Task: estimate the r2SCAN meta-GGA result for the Sc-Ni-Bi compound ScNi<sub>4</sub>Bi [F-43m, cubic].
Answer: electrons per atom (filled shells, Bi 6p) 3.6 and band centre from the Fermi level (filled shells, Bi 6p) -4.52 eV

Q: What does r2SCAN meta-GGA give for LaPtGe (lanthanum platinum germanide) [I4<sub>1</sub>md, tetragonal]?
A: The electrons per atom (filled shells, Ge 4s) is 1.4, the band centre from the Fermi level (filled shells, Ge 4s) is -8.77 eV, the electrons per atom (filled shells, Ge 4p) is 2.9 and the band centre from the Fermi level (filled shells, Ge 4p) is -2.73 eV.

Q: What does r2SCAN+rVV10 give for AuIr2Te4 [Fd-3m]?
A: The electrons per atom (filled shells, Te 5p) is 4.1 and the band centre from the Fermi level (filled shells, Te 5p) is -3.91 eV.

Q: What does r2SCAN meta-GGA give for Ba<sub>2</sub>Au<sub>6</sub>GaGe (barium gold gallium germanide) [Immm, orthorhombic]?
A: The electrons per atom (filled shells, Ga 4p) is 2.9, the band centre from the Fermi level (filled shells, Ga 4p) is -3.45 eV, the electrons per atom (filled shells, Ge 4s) is 1.6, the band centre from the Fermi level (filled shells, Ge 4s) is -9.55 eV, the electrons per atom (filled shells, Ge 4p) is 3.4 and the band centre from the Fermi level (filled shells, Ge 4p) is -3.96 eV.

Task: estimate the r2SCAN+rVV10 result for Ba2Cd2O2SeS [P3m1].
Answer: electrons per atom (filled shells, Se 4p) 5.3, band centre from the valence band top (filled shells, Se 4p) -1.58 eV, electrons per atom (filled shells, S 3p) 5.3 and band centre from the valence band top (filled shells, S 3p) -1.89 eV

Q: What does r2SCAN+U give for Li<sub>2</sub>AgPuCl<sub>6</sub> (lithium silver plutonium chloride) [R3, rhombohedral]?
A: The electrons per atom (filled shells, Ag 4d) is 9.9, the band centre from the valence band top (filled shells, Ag 4d) is -1.80 eV, the electrons per atom (filled shells, Pu 6d) is 1.8, the electrons per atom (filled shells, Pu 5f) is 5.2, the band centre from the valence band top (filled shells, Pu 5f) is -0.54 eV and the electrons per atom (filled shells, Cl 3p) is 5.5.

Q: What does r2SCAN meta-GGA give for TlBa<sub>2</sub>BiO<sub>6</sub> (thallium barium bismuth oxide) [C2/m, monoclinic]?
A: The electrons per atom (filled shells, Bi 6s) is 1.0, the band centre from the valence band top (filled shells, Bi 6s) is -8.54 eV, the electrons per atom (filled shells, Bi 6p) is 1.2, the band centre from the valence band top (filled shells, Bi 6p) is -3.68 eV, the electrons per atom (filled shells, O 2p) is 5.1 and the band centre from the valence band top (filled shells, O 2p) is -1.51 eV.

Task: estimate the r2SCAN meta-GGA result for CuZnF<sub>5</sub> (copper zinc fluoride) [C2/c, monoclinic].
Answer: electrons per atom (filled shells, Cu 3d) 8.7, band centre from the valence band top (filled shells, Cu 3d) -3.71 eV, electrons per atom (filled shells, Zn 3d) 9.9, band centre from the valence band top (filled shells, Zn 3d) -3.37 eV, electrons per atom (filled shells, F 2p) 5.7 and band centre from the valence band top (filled shells, F 2p) -2.69 eV

Task: estimate the r2SCAN meta-GGA result for fcc elemental iron.
Answer: electrons per atom (filled shells, Fe 3d) 6.7 and band centre from the Fermi level (filled shells, Fe 3d) -2.84 eV

Q: What does r2SCAN meta-GGA give for cadmium metavanadate [Pbcn, orthorhombic]?
A: The electrons per atom (filled shells, Cd 4d) is 9.9, the band centre from the valence band top (filled shells, Cd 4d) is -6.15 eV, the electrons per atom (filled shells, V 3d) is 2.9, the band centre from the valence band top (filled shells, V 3d) is -3.21 eV, the electrons per atom (filled shells, O 2p) is 4.8 and the band centre from the valence band top (filled shells, O 2p) is -2.31 eV.

Task: estimate the r2SCAN meta-GGA result for the Mn-Fe-Pd compound MnFePd<sub>3</sub> [C2/m, monoclinic].
Answer: electrons per atom (filled shells, Mn 3d) 5.4, band centre from the Fermi level (filled shells, Mn 3d) -3.47 eV, electrons per atom (filled shells, Fe 3d) 6.4, band centre from the Fermi level (filled shells, Fe 3d) -3.66 eV, electrons per atom (filled shells, Pd 4d) 9.4 and band centre from the Fermi level (filled shells, Pd 4d) -3.21 eV

Task: estimate the r2SCAN meta-GGA result for ZnMnCrS<sub>4</sub> (zinc manganese chromium sulfide) [Imma, orthorhombic].
Answer: electrons per atom (filled shells, S 3p) 4.9 and band centre from the Fermi level (filled shells, S 3p) -3.63 eV